First-principles data

a slab model of the monoclinic HfO$_2$ (011) surface (P21/c, free-standing, 3 cation layers) (no adsorbates) was studied in r2SCAN+rVV10 (remark: not checked against measurements), where its interlayer spacing between cation layers 1 and 2 (numbered from the surface with the higher vacuum level) equals 1.408 Å and its interlayer spacing between cation layers 2 and 3 (numbered from the surface with the higher vacuum level) equals 2.046 Å.
Within HSE06-D3(BJ)//r2SCAN+rVV10, the reaction Ge2H6(g) → GeH3* + GeH3* (dissociative adsorption; the two halves go to facing atoms of two dimer rows) at whichever two nearby dimer atoms give the lowest path (bare Si and bare Si) on clean 2×1 Ge(001) with all top-layer sites occupied by silicon (lateral cell area of 2.56 nm²) (remark: not checked against measurements) is found to have an adsorption energy before reaction (negative if bound) of -0.89 eV and a reaction energy for the lowest-energy site found, from separated reactants to product of -2.74 eV.
Within RPBE//rev-vdW-DF2, dissociation of adsorbed TaBr$_4$ into TaBr$_3$* and Br* on Si-terminated TaSi$_2$(10$\bar{1}$2) is found to have a barrier height from the adsorbed reactant to the transition state of 0.00 eV.
Within PBEsol, perovskite BaTiO3 with 3 Hf for Ti in 8 formula units (one quasi-random cell, stress-free, space group Cm) (remark: not checked against measurements) is found to have a wavenumber of the lowest-lying optic mode at the Brillouin-zone centre (40-atom cell, no LO–TO splitting) of 86 1/cm and a maximum optical phonon frequency at Γ (40-atom cell, LO–TO splitting neglected) of 849 1/cm.
Within ωB97X-D3(BJ), gaseous ClOF (name: fluorooxochlorine) is found to have a Cl–O distance of 1.476 Å, a Cl–F distance of 1.661 Å and a F–Cl–O valence angle of 110 °.
Within PBE0-D3(BJ)//ωB97X-D3(BJ), electron-impact ion-pair formation from gas-phase MoHF$_5$ giving rearranged MoHF$_4$⁺ and F⁻ (remark: not checked against measurements; lacks the spin-orbit correction) is found to have a 0 K thermochemical limit for the reaction of 9.43 eV.
Within ωB97M(2)//PBE0-D3(BJ), the gas-phase reaction AsH2(iBu) → AsH + isobutane (remark: not checked against measurements) is found to have an enthalpy of reaction at 298 K of 126.1 kJ mol⁻¹.
An In atom (with a share of the trapped electrons; neighbours O at 2.10, 2.10, 2.19 and 2.21 Å; nearest metal In at 2.78 Å; 2.6 Å from the defect) at an O vacancy holding one H (charge -1; as H on metal; the missing O was bonded to 3 In and 1 Zn; nearest metals Zn at 1.9 Å, In at 2.2 Å, In at 2.6 Å, In at 3.1 Å and Zn at 3.7 Å) in amorphous phase of In-Ga-Zn-O with 1:1:2 cation stoichiometry was studied in HSE06 ΔSCF on r2SCAN geometries (remark: not checked against measurements; a learned potential made the glass; metals trap two of the electrons, and in HSE06 such forms are almost never as stable as charge +1; includes a lasting rearrangement of the glass; without the cell's charged background, about 0.2 eV higher per unit of positive charge), where its In 3d core-level shift (CLS) from the mean In binding energy in the pristine film equals 0.02 eV.
Within B2GP-PLYP-D3(BJ)//ωB97X-D3(BJ), Cl-atom loss on electron ionization of gaseous MoF$_2$Cl$_4$ (products: MoF$_2$Cl$_3$⁺ + Cl + 2 e⁻) (remark: not checked against measurements) is found to have a 0 K thermochemical limit for the reaction of 10.84 eV.
the Na + Tl system (two neutral atoms in free space) (lowest state found, referenced to the free atoms) was studied in scalar-relativistic LDA (remark: not checked against measurements; lacks spin-orbit coupling, which matters here), where its interaction potential at an internuclear distance of 0.9 Å equals 178.3 eV, its interaction potential at an internuclear distance of 1 Å equals 115.6 eV, its interaction potential at an internuclear distance of 1.1 Å equals 74.51 eV, its interaction potential at an internuclear distance of 1.2 Å equals 48.45 eV, its interaction potential at an internuclear distance of 1.3 Å equals 31.93 eV and its interaction potential at an internuclear distance of 1.4 Å equals 21.35 eV.
Within r2SCAN with HSE06 band edges, Si on F's site in rutile MgF2 [P42/mnm] (remark: a further charge may be stable) is found to have a q$_{max}$ (stable charge states) of 3 e.
the Al-terminated (110) facet of γ-phase TiAl with adsorbed Ti atoms (lateral cell area: 1.37 nm²) was studied in optB88-vdW//rev-vdW-DF2 (remark: not checked against measurements; lies above a mixture of thinner and denser layers in rev-vdW-DF2; the program warned about an electronic state), where its E$_{form}$ per adsorbate (mean, 7.3 nm⁻², μ_Ti = bulk Ti) equals 0.33 eV and its E$_{form}$ per adsorbate (mean, 8.8 nm⁻², μ_Ti = bulk Ti) equals 0.30 eV.